With r2SCAN+D3(BJ), we obtain for MgSc₂Se₄ (space group R-3m, no. 166) (remark: doubtful) an electron effective mass of 1.85 m_e.

Calculations on La2NiSi (space group R3m) with PBEsol yield an enthalpy of formation of -0.5 eV/atom.